With HSE06 on r²SCAN geometries, we obtain for a Ga atom (bonded to 5 O at 1.91 to 2.10 Å) in amorphous In-Ga-Zn oxide (In:Ga:Zn = 2:1:3) (defect-free, quenched sample 5) (remark: such values missed their lab check; a learned potential made the glass) a nuclear quadrupole coupling constant C_Q of ⁷¹Ga of 13.8 MHz.
Calculations on a Ga atom (bonded to 4 O; to 5 O without the defect; 2.37 Å from the defect) at an O vacancy with one H 3.9 Å away (charge +1; as H on metal; the missing O was bonded to 3 Ga; the metals nearest to the vacant site are Ga at 1.8 Å, Ga at 2.1 Å, Ga at 2.4 Å, Ga at 2.9 Å and Ga at 3.2 Å) in amorphous Ga-Zn oxide (Ga:Zn = 5:1) with r²SCAN (remark: such values missed their lab check; a learned potential made the glass) yield a nuclear quadrupole coupling constant C_Q of ⁷¹Ga of 11.7 MHz and an asymmetry parameter of the nuclear quadrupole interaction of 0.75.
With r²SCAN, we obtain for a Ga atom (neighbours O at 1.81, 1.84, 1.87 and 1.89 Å; nearest metal Ga at 2.92 Å; 2.33 Å from the defect) at an O vacancy (charge +2; the missing O was bonded to 1 In, 2 Ga and 1 Zn; nearest metals Zn at 2.2 Å, Ga at 2.3 Å, Ga at 2.3 Å, In at 2.5 Å and Ga at 3.3 Å) in amorphous In-Ga-Zn oxide (In:Ga:Zn = 2:3:1) (remark: such values missed their lab check; a learned potential made the glass; includes a lasting rearrangement of the glass) a nuclear quadrupole coupling constant C_Q of ⁷¹Ga of -15.7 MHz and an asymmetry parameter of the nuclear quadrupole interaction of 0.60.
With r²SCAN, we obtain for a Ga atom (neighbours O at 1.85, 1.92 and 1.92 Å; H at 1.53 Å; nearest metal Ga at 2.94 Å; 1.53 Å from the defect) at interstitial H (charge -1; as H on metal; nearest metals Ga at 1.5 Å, Zn at 2.3 Å, Ga at 3.1 Å, Ga at 3.2 Å and Ga at 3.2 Å) in amorphous InGaZnO_x (In/Ga/Zn molar ratio 1/2/1) (remark: such values missed their lab check; a learned potential made the glass; usually not the lowest form at this charge) a nuclear quadrupole coupling constant C_Q of ⁷¹Ga of -34.2 MHz and an asymmetry parameter of the nuclear quadrupole interaction of 0.65.
Calculations on a Ga atom (bonded to 4 O; 3.48 Å from the defect) at interstitial H (charge -1; as H on metal; nearest metals Zn at 1.7 Å, Ga at 1.7 Å, Ga at 2.8 Å, Ga at 3.0 Å and Ga at 3.4 Å) in amorphous gallium-zinc oxide (2:1 Ga:Zn) with LAK on r²SCAN geometries (remark: such values missed their lab check; a learned potential made the glass; usually not the lowest form at this charge) yield a nuclear quadrupole coupling constant C_Q of ⁷¹Ga of -17.3 MHz.
With r²SCAN, we obtain for a Ga atom (bonded to 4 O; to 5 O without the defect; 3.75 Å from the defect) at an O vacancy (charge +2; the missing O was bonded to 1 Ga and 3 Zn; nearest metals Zn at 2.1 Å, Ga at 2.3 Å, Zn at 2.5 Å, Zn at 2.7 Å and Zn at 2.9 Å) in amorphous Ga-Zn oxide (Ga:Zn = 1:2) (remark: such values missed their lab check; a learned potential made the glass; includes a lasting rearrangement of the glass) a nuclear quadrupole coupling constant C_Q of ⁷¹Ga of -23.6 MHz and an asymmetry parameter of the nuclear quadrupole interaction of 0.55.
With HSE06 on r²SCAN geometries, we obtain for a Ga atom (bonded to 4 O; 3.29 Å from the defect) at an O vacancy (charge +2; the missing O was bonded to 3 Ga; nearest metals Ga at 2.4 Å, Ga at 2.7 Å, Ga at 2.9 Å, Ga at 3.3 Å and Ga at 3.5 Å) in amorphous InGaZnO_x (In/Ga/Zn molar ratio 1/4/1) (remark: such values missed their lab check; a learned potential made the glass) a nuclear quadrupole coupling constant C_Q of ⁷¹Ga of 24.5 MHz.
Calculations on a Ga atom (neighbours O at 1.82, 1.86 and 1.88 Å; H at 1.61 Å; nearest metal Ga at 3.14 Å; 1.61 Å from the defect) at an O vacancy holding one H (charge +1; as H on metal; the missing O was bonded to 2 In and 1 Ga; nearest metals Ga at 1.9 Å, In at 2.3 Å, In at 2.6 Å, In at 3.2 Å and In at 3.4 Å) in amorphous In-Ga oxide (In:Ga = 2:1) with LAK on r²SCAN geometries (remark: such values missed their lab check; a learned potential made the glass) yield a nuclear quadrupole coupling constant C_Q of ⁷¹Ga of -15.0 MHz and an asymmetry parameter of the nuclear quadrupole interaction of 0.82.
With HSE06 on r²SCAN geometries, we obtain for a Ga atom (neighbours O at 1.86, 1.90 and 1.90 Å; H at 1.54 Å; nearest metal Ga at 3.16 Å; 1.54 Å from the defect) at an O vacancy with one H 2.3 Å away (charge -1; as H on metal; the missing O was bonded to 1 In and 2 Ga; the metals nearest to the vacant site are Ga at 1.5 Å, Zn at 1.6 Å, Zn at 2.3 Å, Ga at 2.5 Å and Ga at 3.0 Å) in amorphous InGaZnO4 (remark: such values missed their lab check; a learned potential made the glass; metals trap two of the electrons, and in HSE06 such forms are almost never as stable as charge +1) a nuclear quadrupole coupling constant C_Q of ⁷¹Ga of -27.7 MHz and an asymmetry parameter of the nuclear quadrupole interaction of 0.34.
With LAK on r²SCAN geometries, we obtain for a Ga atom (bonded to 4 O; 3.56 Å from the defect) at an O vacancy holding one H (charge +1; as H on metal; the missing O was bonded to 3 Ga; nearest metals Ga at 1.8 Å, Ga at 2.1 Å, Ga at 2.4 Å, Ga at 3.2 Å and Ga at 3.5 Å) in amorphous Ga2O3 (remark: such values missed their lab check; a learned potential made the glass) a nuclear quadrupole coupling constant C_Q of ⁷¹Ga of 16.6 MHz.
Calculations on a Ga atom (bonded to 4 O at 1.81 to 1.90 Å) (the higher in coupling of 2 such) in amorphous InGaZnO_x (In/Ga/Zn molar ratio 3/1/1) (defect-free, quenched sample 6) with HSE06 on r²SCAN geometries (remark: such values missed their lab check; a learned potential made the glass) yield a nuclear quadrupole coupling constant C_Q of ⁷¹Ga of 17.4 MHz.
Calculations on a Ga atom (bonded to 5 O; 3.71 Å from the defect) at an O vacancy holding one H (charge -1; as H on metal; the missing O was bonded to 2 In and 2 Zn; nearest metals In at 1.7 Å, In at 2.1 Å, Zn at 2.3 Å, Zn at 2.3 Å and In at 3.2 Å) in amorphous InGaZnO_x (In/Ga/Zn molar ratio 4/2/3) with r²SCAN (remark: such values missed their lab check; a learned potential made the glass; metals trap two of the electrons, and in HSE06 such forms are almost never as stable as charge +1) yield a nuclear quadrupole coupling constant C_Q of ⁷¹Ga of 16.6 MHz and an asymmetry parameter of the nuclear quadrupole interaction of 0.55.
Calculations on a Ga atom (bonded to 5 O; to 4 O without the defect; 3.28 Å from the defect) at an O vacancy (charge +2; the missing O was bonded to 3 Ga; nearest metals Ga at 1.7 Å, Ga at 2.1 Å, Ga at 2.2 Å, Ga at 2.5 Å and Ga at 3.3 Å) in amorphous indium-gallium oxide (1:5 In:Ga) with LAK on r²SCAN geometries (remark: such values missed their lab check; a learned potential made the glass) yield a nuclear quadrupole coupling constant C_Q of ⁷¹Ga of 14.3 MHz.
Calculations on a Ga atom (bonded to 4 O; 2.43 Å from the defect) at interstitial H (charge -1; as H on metal; nearest metals In at 1.8 Å, In at 2.3 Å, Ga at 2.4 Å, Ga at 2.7 Å and Ga at 3.1 Å) in amorphous InGaZnO_x (In/Ga/Zn molar ratio 1/3/2) with HSE06 on r²SCAN geometries (remark: such values missed their lab check; a learned potential made the glass; usually not the lowest form at this charge; includes a lasting rearrangement of the glass) yield a nuclear quadrupole coupling constant C_Q of ⁷¹Ga of 11.8 MHz.
Calculations on a Ga atom (bonded to 4 O; 2.76 Å from the defect) at an O vacancy (charge +2; the missing O was bonded to 1 Ga and 3 Zn; nearest metals Zn at 2.3 Å, Zn at 2.5 Å, Zn at 2.6 Å, Ga at 2.8 Å and Zn at 3.2 Å) in amorphous InGaZnO_x (In/Ga/Zn molar ratio 1/3/6) with HSE06 on r²SCAN geometries (remark: such values missed their lab check; a learned potential made the glass; includes a lasting rearrangement of the glass) yield a nuclear quadrupole coupling constant C_Q of ⁷¹Ga of -20.5 MHz.
Calculations on a Ga atom (neighbours O at 1.84, 1.87, 1.87 and 1.89 Å; nearest metal Ga at 3.15 Å; 1.72 Å from the defect) at an O vacancy (charge +2; the missing O was bonded to 1 In and 2 Ga; nearest metals Ga at 1.7 Å, In at 2.4 Å, Ga at 2.9 Å, Ga at 3.0 Å and In at 3.4 Å) in amorphous InGaZnO_x (In/Ga/Zn molar ratio 3/2/1) with HSE06 on r²SCAN geometries (remark: such values missed their lab check; a learned potential made the glass; includes a lasting rearrangement of the glass; the sign means little, as η is near 1) yield a nuclear quadrupole coupling constant C_Q of ⁷¹Ga of -9.7 MHz and an asymmetry parameter of the nuclear quadrupole interaction of 0.90.